First-principles data

Compound, Symmetry, Functional, Remark, Energy of mixing from GaAlO3 and InAlO3 in the P1 structure [meV/atom]
Al2GaInO6, Cm, PBEsol, doubtful: the cell and its end members may not have kept one structure, -22.95